DFT results

- hafnium pentatelluride (HfTe$_5$), atomically thin sheet, both in-plane lattice constants changed by -1.5%: r2SCAN average in-plane stress (tensile positive) -1.044 N/m
- hexagonal SnSSe (space group P6$_3$mc): rev-vdW-DF2 DOS within ~0.2 eV of E$_F$ 0.434 states/eV per atom